Calculated properties

crystal & space group & system & functional & result & experimental value \\
\hline
G-phase Al$_{12}$Mn & - & - & DFT-r2SCAN & lattice parameter a 7.413 angstrom & a = 7.5 Å (1/0 cubic approximant) \\
monoclinic CoTaTe$_2$ & P2$_1$/c & P incorporated on the Te sublattice (PTe) (5-fold site), 1 out of 16 & r²SCAN+D3(BJ) & lattice parameter a 8.200 angstrom; b lattice parameter 6.224 angstrom; cell parameter along the c axis 7.683 angstrom; mean distance between the dopant and its 5 nearest neighbours 2.393 angstrom; per-atom volume change ΔV/V$_0$ -1.541 % & - \\
PdAgO3 & Cmmm & S substituting for O (3-fold site), 1 in 18 & DFT-r2SCAN & lattice parameter a 7.320 angstrom; b lattice parameter 10.61 angstrom; cell parameter along the c axis 3.125 angstrom; mean distance between the dopant and its 3 nearest neighbours 2.240 angstrom; per-atom volume change ΔV/V$_0$ 3.094 % & - \\
monoclinic ordered AlSCl$_{0.5}$Br$_{0.5}$ & Cm & N incorporated on the S sublattice (NS) (site 2 of 2), 1 out of 12 & r²SCAN+D3(BJ) & lattice parameter a 13.68 angstrom; b lattice parameter 3.641 angstrom; cell parameter along the c axis 6.629 angstrom; mean distance between the dopant and its 3 nearest neighbours 1.898 angstrom; per-atom volume change ΔV/V$_0$ -1.780 % & - \\
La9Ru4In5 & I4/mmm & - & DFT-r2SCAN & lattice parameter a 10.89 angstrom; cell parameter along the c axis 8.365 angstrom & - \\
C15 NbCr2 & Fd-3m & Sb substituting for Cr, 1 in 16 & DFT-r2SCAN & lattice parameter a 6.974 angstrom; mean distance between the dopant and its 6 nearest neighbours 2.614 angstrom; per-atom volume change ΔV/V$_0$ 2.617 % & - \\
Sc4GaN3 & P63/mmc & W substituting for Sc (3-fold site), 12.5% W & DFT-r2SCAN & lattice parameter a 3.163 angstrom; cell parameter along the c axis 24.18 angstrom; mean distance between the dopant and its 3 nearest neighbours 2.167 angstrom; per-atom volume change ΔV/V$_0$ -3.240 % & - \\
trigonal AgAlS$_2$ & P3m1 & Te incorporated on the S sublattice (TeS) (4-fold site), Te doping level: 5.56% & DFT-HSE06 & lattice parameter a 3.554 angstrom; cell parameter along the c axis 6.915 angstrom; mean distance between the dopant and its 4 nearest neighbours 2.607 angstrom; per-atom volume change ΔV/V$_0$ 2.813 % & - \\
tetragonal Hg$_2$PoTe & P4/mmm & Ag incorporated on the Po sublattice (AgPo), 1 out of 8 & DFT-r2SCAN & lattice parameter a 4.350 angstrom; cell parameter along the c axis 6.149 angstrom; mean distance between the dopant and its 6 nearest neighbours 2.975 angstrom; per-atom volume change ΔV/V$_0$ -1.139 % & - \\
orthorhombic MnTe$_2$ & Cmcm & - & rVV10 & lattice parameter a 3.905 angstrom; b lattice parameter 6.555 angstrom; cell parameter along the c axis 12.50 angstrom & - \\
rhombohedral ordered Mg$_{0.5}$Cd$_{0.5}$Te & R3m & Bi incorporated on the Mg sublattice (BiMg) (site 1 of 2), 1 out of 8 & DFT-r2SCAN & lattice parameter a 4.645 angstrom; cell parameter along the c axis 45.20 angstrom; mean distance between the dopant and its 4 nearest neighbours 3.141 angstrom; per-atom volume change ΔV/V$_0$ 1.942 % & - \\
hexagonal BrTl & P6$_3$/mmc & - & DFT-r2SCAN & lattice parameter a 4.546 angstrom; cell parameter along the c axis 8.288 angstrom & - \\
orthorhombic Mg$_5$PtY & Cmcm & Cu incorporated on the Pt sublattice (CuPt), 1 out of 6 & DFT-r2SCAN & lattice parameter a 4.274 angstrom; b lattice parameter 10.09 angstrom; cell parameter along the c axis 14.31 angstrom; mean distance between the dopant and its 9 nearest neighbours 2.846 angstrom; per-atom volume change ΔV/V$_0$ -0.001 % & - \\
cubic Pd$_3$Sb$_4$U$_3$ & I$\bar{4}$3d & Sn incorporated on the Sb sublattice (SnSb), 1 out of 16 & DFT-PBEsol & lattice parameter a 9.583 angstrom; mean distance between the dopant and its 3 nearest neighbours 2.703 angstrom; per-atom volume change ΔV/V$_0$ -0.129 % & - \\
orthorhombic Al$_6$Mn & Cmcm & W incorporated on the Mn sublattice (WMn), 1 out of 4 & DFT-r2SCAN & lattice parameter a 7.534 angstrom; b lattice parameter 6.474 angstrom; cell parameter along the c axis 8.833 angstrom; mean distance between the dopant and its 10 nearest neighbours 2.618 angstrom; per-atom volume change ΔV/V$_0$ 2.972 % & - \\
hexagonal N$_2$WZn & P6$_3$mc & Bi incorporated on the W sublattice (BiW), 1 out of 8 & DFT-r2SCAN & lattice parameter a 2.982 angstrom; cell parameter along the c axis 11.47 angstrom; mean distance between the dopant and its 6 nearest neighbours 2.306 angstrom; per-atom volume change ΔV/V$_0$ 4.017 % & - \\